DFT results

r2SCAN+rVV10 gives bare Ir(100) following hydrogen adsorption, 0.9 × 10¹⁴ cm⁻² H added (1.18 nm² cell) (remark: from a provisional projection) a back-bond strength as mean ICOHP before modification, Ir–Ir bonds that stay intact at surface Ir bonding to 1 added H of -1.62 eV and a mean ICOHP of the intact Ir–Ir back bonds after modification, for surface Ir bonded to 1 added H of -1.52 eV.